DFT results

Formula; Symmetry; System; Functional; Result
Mo19N27; P31m; (0001) facet, slab: large; RPBE; RPBE ΔE_ads(*F) 1.30 eV
Cu2SbTe2; Pnma; (001) surface, slab: large; RPBE; RPBE ΔE_ads(*F) 0.29 eV
LaYPb6; Fm-3m; (111) facet, slab: large; RPBE; "RPBE ΔE_ads(*F) -1.92 eV; NH3 adsorption energy (RPBE) -0.73 eV; DFT-RPBE adsorption energy of atomic fluorine minus that of NH3 -1.20 eV"
CaZrP2; R-3m; (10-14) facet, slab: large; RPBE; RPBE ΔE_ads(*F) -0.70 eV
Ni5Te3; Pmmn; (001) facet, slab: large; RPBE; RPBE ΔE_ads(*F) 0.22 eV